[HSE12] Ba4SbBr5 (space group C2/m), (110) surface, 4.7 Å film: computed energy gap = 1.74 eV
[LDA] orthorhombic Ca1 F1 H1 O1 (space group Pmn2_1): volume per atom = 11.5 Å3/atom
[PET-OMAD-S (machine-learned potential)] monoclinic Cu3 Zr1 (space group C2/m), neutral copper vacancy defect (Vac_Cu) (site 2 of 3), zirconium-rich, 36 atoms/cell: energy of formation = 0.98 eV
[PET-OMAD-S (machine-learned potential)] hexagonal Al3 Ca2 Pd1 (space group P6_3/mmc): bulk elastic modulus = 67 GPa
[HSEsol] monoclinic Hf2 Mo3 Si4 (space group P2_1/c), (010)-oriented surface, 10.0-Å-thick slab: computed energy gap = 0.00 eV
[r2SCAN] hexagonal Cu4 Ga6 La1 (space group P-6m2): a-axis length = 7.048 Å, cell parameter along the c axis = 4.088 Å
[SevenNet-0 (machine-learned potential)] CrW5Pt2 (space group P-4m2): volume per atom = 15.6 Å3/atom
[HSE06] CsCrSe2 (space group R-3m), (11-20) surface, 5.8 Å film: vacuum work function = 3.45 eV
[MS-PBEl] Ba2GeO4 (space group I4/mmm), (001) surface, 6.5 Å film: E_vac − E_CBM = 0.77 eV
[PBEsol] Na4AgCl5 (space group R-3m), (11-20) surface, 4.0 Å film: E_vac − E_CBM = 2.55 eV
[r2SCAN+D3(BJ)-ATM] orthorhombic In3 Mg2 Rh1 (space group Pmma), neutral interstitial oxygen (O_i), supercell size: 24 atoms, reference: pure elements (remark: doubtful: it includes the strain energy of another functional's geometry): energy of formation = -1.75 eV
[PBEsol] MoRuCoAl9 (space group R3), Au substituting for Co, 1 in 4: ΔE_sub = -0.07 eV